Calculated properties

* hexagonal GaCo3Sc2 (#194): PET-OMat-S (machine-learned potential) formation energy -0.44 eV/atom
* trigonal BiF3: r2SCAN formation energy -2.60 eV/atom; vs measured: BiF3 (phase not stated): formation enthalpy = -910.8 kJ/mol (298 K)
* monoclinic ZrY5Sb6 (#12): PET-MAD-S 1.6 (machine-learned potential) formation energy -1.28 eV/atom
* monoclinic Cu3Pt2Co2 (#12): PET-OMat-S (machine-learned potential) formation energy -0.01 eV/atom
* cubic Mg6Sb2N (#225): PBEsol formation energy -0.43 eV/atom
* cubic Ag7Cu5Ti4 (#215): PBEsol formation energy 0.08 eV/atom
* trigonal GaGeO3 (#162): SCAN+rVV10 formation energy -1.87 eV/atom
* RuCoCu2Al5 (Imm2): PET-OMat-S (machine-learned potential) formation energy -0.07 eV/atom
* orthorhombic Y3Si (#62): r2SCAN formation energy -0.49 eV/atom
* monoclinic Sc5AsTe5 (#12): r2SCAN formation energy -1.46 eV/atom
* tetragonal SnHg2Rb2I4 (#139): rMS-RPBEl (remark: doubtful: it includes the strain energy of another functional's geometry) formation energy -0.83 eV/atom
* monoclinic CuScSe2 (#10): PBEsol formation energy -1.12 eV/atom
* LaRh2SbAs (P4/nmm): LDA (remark: doubtful: it includes the strain energy of another functional's geometry) formation energy -0.94 eV/atom
* monoclinic HgCd2Mg2SSe4 (#6): PBEsol formation energy -0.76 eV/atom
* monoclinic AgPt2 (#11): PET-MAD-S 1.6 (machine-learned potential) formation energy -0.02 eV/atom
* rhombohedral Au2NiMg4 (#166): PBEsol formation energy -0.40 eV/atom
* monoclinic GaCo3Fe2 (#12): HSE06 formation energy -0.30 eV/atom
* tetragonal PtTa (#123): LDA (remark: doubtful: it includes the strain energy of another functional's geometry) formation energy -0.67 eV/atom
* monoclinic Si5C3Sn2 (#8): r2SCAN formation energy 0.31 eV/atom
* Sr2Sc2CuAgTe6 (Amm2): SCAN+rVV10 (remark: doubtful: it includes the strain energy of another functional's geometry) formation energy -1.23 eV/atom
* monoclinic Fe4NbZr3P4 (#6): HSE06 formation energy -0.70 eV/atom
* monoclinic Sn4GeS4Se6 (#8): rVV10 formation energy -0.32 eV/atom
* NbNi2Te2Se (P21/m): SCAN+rVV10 (remark: doubtful: it includes the strain energy of another functional's geometry) formation energy -0.46 eV/atom
* CsRb3OBr2 (Immm): MACE-MPA-0 (machine-learned potential) formation energy -1.52 eV/atom